When the fcc Rh Σ3(111)[1-10] symmetric tilt GB (coherent twin) with Ti solute (1.33 solute atoms per nm²) is calculated with r²SCAN (remark: this method missed its lab check), the impurity segregation energy at its preferred segregation site, relative to its preferred site in bulk rhodium (negative if bound) is -0.10 eV.